| compound | symmetry | method | total magnetic moment per atom [Bohr magnetons per atom] |
|---|---|---|---|
| AgAlTi$_{2}$O$_{6}$ | Pnma | r2SCAN meta-GGA | 0.00 |